Calculated properties

Task: estimate the LDA result for the neutral point defect Te_Se (site 4 of 8) in a sheet of ordered MoSe1.6Te0.4 (30-atom cell, μi = μi(pure element)) (remark: doubtful: it includes the strain energy of another functional's geometry).
Answer: defect formation energy 0.65 eV

Q: What does r²SCAN+rVV10 give for the neutral point defect Va_Pb (site 6 of 7) in monoclinic Pb7S3SeTe3 (Cm) (42-atom cell, μi = μi(pure element)) (remark: doubtful: it includes the strain energy of another functional's geometry)?
A: The defect formation energy is 2.58 eV.

Task: estimate the PBEsol result for the neutral point defect Va_Te (4-fold site) in orthorhombic TiUCsTe5 (Pmma) (32-atom cell, μi = μi(pure element)).
Answer: defect formation energy 1.42 eV

Task: estimate the LDA result for the neutral point defect Va_O (site 5 of 7) in triclinic Nb2Mg2O7 (P-1) (44-atom cell, μi = μi(pure element)) (remark: doubtful: it includes the strain energy of another functional's geometry).
Answer: defect formation energy 6.13 eV

Task: estimate the HSE06 result for the neutral point defect Ti_In in orthorhombic InTi3O (Cmcm) (30-atom cell, μi = μi(pure element)) (remark: doubtful: it includes the strain energy of another functional's geometry).
Answer: defect formation energy 0.61 eV

Task: estimate the HSE06 result for the neutral point defect Va_Ge (site 1 of 5) in monoclinic ordered Sn0.125Ge0.875 (C2/m) (32-atom cell, Ge-rich growth conditions) (remark: doubtful: it includes the strain energy of another functional's geometry).
Answer: defect formation energy 2.52 eV

Q: What does MACE-MPA-0 (machine-learned potential) give for the neutral point defect Va_O (site 4 of 8) in rhombohedral ordered Mg0.125Zn0.875O (R3m) (48-atom cell, μi = μi(pure element))?
A: The defect formation energy is 4.26 eV.

Q: What does r2SCAN give for a neutral Zn vacancy (next to 2 Co) in ZrCoZn4 (Pmma) (24-atom cell, from the pure elements)?
A: The defect formation energy is 1.31 eV.

Task: estimate the N12 result for a neutral K-on-Ag antisite in KMgAgSe2 (Cmme) (30-atom cell, from the pure elements).
Answer: defect formation energy -0.88 eV

Q: What does MACE-MPA-0 (machine-learned potential) give for the neutral point defect Ti_P in tetragonal TiScP (P4/nmm) (48-atom cell, μi = μi(pure element))?
A: The defect formation energy is 5.35 eV.

Q: What does vdW-DF-cx give for the neutral point defect Va_Al in cubic AlCuAgSc (F-43m) (32-atom cell, μi = μi(pure element)) (remark: doubtful: it includes the strain energy of another functional's geometry)?
A: The defect formation energy is 2.85 eV.

Task: estimate the GAM result for the neutral point defect Hg_Cd (site 4 of 4) in trigonal ordered Mg0.125Cd0.5Hg0.375S (P3m1) (48-atom cell, μi = μi(pure element)) (remark: doubtful: it includes the strain energy of another functional's geometry).
Answer: defect formation energy 1.25 eV

Task: estimate the HSE06+D3(BJ) result for the neutral point defect I_Cl in orthorhombic ZrI2Cl (Amm2) (32-atom cell, μi = μi(pure element)) (remark: doubtful: it includes the strain energy of another functional's geometry).
Answer: defect formation energy 0.63 eV

Q: What does HSE06 give for the neutral point defect Va_Cu (site 2 of 2) in orthorhombic CuSr (Pnma) (32-atom cell, Cu-rich growth conditions) (remark: doubtful: it includes the strain energy of another functional's geometry)?
A: The defect formation energy is 0.34 eV.

Task: estimate the r2SCAN result for the neutral point defect Ga_Al in orthorhombic ordered In0.25Ga0.5Al0.25P (Pmm2) (32-atom cell, μi = μi(pure element)).
Answer: defect formation energy 0.47 eV

Task: estimate the r2SCAN result for the neutral point defect Cr_W (site 2 of 3) in trigonal CrW3CN3 (P3m1) (32-atom cell, μi = μi(pure element)).
Answer: defect formation energy -0.14 eV

Q: What does HSE06 give for the neutral point defect Ti_Pd (5-fold site) in tetragonal Pd3TiSr2As4 (P-4m2) (40-atom cell, μi = μi(pure element)) (remark: doubtful: it includes the strain energy of another functional's geometry)?
A: The defect formation energy is 1.04 eV.

Task: estimate the MS1 result for the neutral point defect Mo_Nb in cubic Mo2VNb (Fm-3m) (32-atom cell, μi = μi(pure element)) (remark: doubtful: it includes the strain energy of another functional's geometry).
Answer: defect formation energy -0.06 eV

Q: What does HSE06 give for the neutral point defect Va_Cu in orthorhombic Cu2Ca3O5 (Immm) (50-atom cell, μi = μi(pure element)) (remark: doubtful: it includes the strain energy of another functional's geometry)?
A: The defect formation energy is 0.85 eV.

Task: estimate the r²SCAN+D3(BJ) result for the neutral point defect La_i in cubic InLaF6 (Fm-3m) (32-atom cell, μi = μi(pure element)).
Answer: defect formation energy -0.04 eV

Task: estimate the PBEsol result for the neutral point defect Va_Co (site 2 of 3) in rhombohedral Co9MoTi2 (R3m) (36-atom cell, μi = μi(pure element)).
Answer: defect formation energy 2.18 eV

Q: What does r²SCAN-L give for the neutral point defect Va_Ba (site 1 of 2) in tetragonal Ta2ZrBa3O9 (P4/mmm) (30-atom cell, μi = μi(pure element)) (remark: doubtful: it includes the strain energy of another functional's geometry)?
A: The defect formation energy is 2.14 eV.

Q: What does LDA give for the neutral point defect Va_Y (next to 3 S and 3 Te) in triclinic Y3Te2S2 (P-1) (35-atom cell, μi = μi(pure element)) (remark: doubtful: it includes the strain energy of another functional's geometry)?
A: The defect formation energy is 3.68 eV.

Q: What does SevenNet-l3i5 (machine-learned potential) give for the neutral point defect Mo_Nb (site 1 of 2) in orthorhombic VMoNb2S8 (Pmm2) (24-atom cell, μi = μi(pure element)) (remark: doubtful: it includes the strain energy of another functional's geometry)?
A: The defect formation energy is 0.37 eV.

Q: What does PBEsol give for the neutral point defect Va_Ti (3-fold site) in orthorhombic Ti7As2S2 (Imm2) (33-atom cell, μi = μi(pure element))?
A: The defect formation energy is 2.88 eV.

Q: What does PET-OMat-S (machine-learned potential) give for the neutral point defect Ga_Ru in tetragonal Ga2IrRuSr (I-4m2) (25-atom cell, μi = μi(pure element))?
A: The defect formation energy is -0.45 eV.

Task: estimate the OFR2 result for the neutral point defect Mo_W (site 2 of 3) in orthorhombic Mo6W5Ta (Immm) (24-atom cell, μi = μi(pure element)) (remark: doubtful: it includes the strain energy of another functional's geometry).
Answer: defect formation energy 0.02 eV

Q: What does r2SCAN give for the neutral point defect Va_Bi in tetragonal BiSnAg2Au2 (I4mm) (30-atom cell, μi = μi(pure element))?
A: The defect formation energy is 0.89 eV.

Task: estimate the OFR2 result for a neutral Cr-on-In antisite in CrAu6In (P4/mmm) (32-atom cell, from the pure elements) (remark: not the ground state; doubtful: it includes the strain energy of another functional's geometry).
Answer: defect formation energy 0.72 eV

Task: estimate the r2SCAN result for the neutral point defect Bi_i in orthorhombic Bi2Rh2Y (Pmmn) (30-atom cell, μi = μi(pure element)).
Answer: defect formation energy 2.17 eV

Task: estimate the HSE06 result for the neutral point defect Ga_P in orthorhombic Ga3NP2 (Imm2) (30-atom cell, μi = μi(pure element)) (remark: doubtful: it includes the strain energy of another functional's geometry).
Answer: defect formation energy 2.77 eV

Task: estimate the PBEsol result for the neutral point defect Va_La (next to 8 Cu and 4 Pd) in orthorhombic Cu3PdLa2 (Fmmm) (36-atom cell, μi = μi(pure element)).
Answer: defect formation energy 3.87 eV